Calculated properties

[SevenNet-l3i5 (machine-learned potential)] Na₂ZnO₂ (space group P2₁/c, No. 14), neutral Na vacancy (V_Na) (site 1 of 2), 40-site supercell, all Δμ = 0 relative to the elemental phases: defect formation enthalpy ΔHf = 2.1 eV
[PET-OMat-S (machine-learned potential)] GaAlS₃ (space group R32, No. 155), neutral Al self-interstitial (Alᵢ), 70-site supercell, all Δμ = 0 relative to the elemental phases: defect formation enthalpy ΔHf = -0.1 eV
[r2SCAN-L] LaCo₂BP (space group I4mm, No. 107), neutral P on the B site (P_B), 25-site supercell, all Δμ = 0 relative to the elemental phases (remark: doubtful: it includes the strain energy of another functional's geometry): defect formation enthalpy ΔHf = -1.0 eV
[DFT-r2SCAN] In3GaTe4 (space group Pmmm), neutral Te interstitial, 32-atom cell, from the pure elements (remark: doubtful: it includes the strain energy of another functional's geometry): defect formation enthalpy ΔHf = 2.6 eV
[PET-OMat-S (machine-learned potential)] VHf₂TaC₄ (space group R3̄m, No. 166), neutral N in an interstitial position (Nᵢ), 32-site supercell, all Δμ = 0 relative to the elemental phases: defect formation enthalpy ΔHf = 2.1 eV
[DFT-PBEsol] In₃Ga₅As₈ (space group P1, No. 1), neutral As vacancy (V_As) (site 7 of 8), 32-site supercell, all Δμ = 0 relative to the elemental phases: defect formation enthalpy ΔHf = 3.1 eV
[DFT-PBEsol] NbRuCoNi (space group Pmmm, No. 47), neutral Nb vacancy (V_Nb), 32-site supercell, all Δμ = 0 relative to the elemental phases: defect formation enthalpy ΔHf = 4.2 eV
[DFT-r2SCAN] BaCaGa₂Si₂ (space group P6₃/mmc, No. 194), neutral Si on the Ga site (Si_Ga), 36-site supercell, all Δμ = 0 relative to the elemental phases: defect formation enthalpy ΔHf = 0.4 eV